First-principles data

SF4 adsorbed on bare α-Al2O3(0001), coverage 0.73 per nm², reacted: split into SF3 (on O) and F (on Al), 1 S-F bond opened | rev-vdW-DF2//r2SCAN+rVV10 (remark: not checked against measurements; other products may be lower) | reactive adsorption energy from the gas (negative if exothermic) -1.82 eV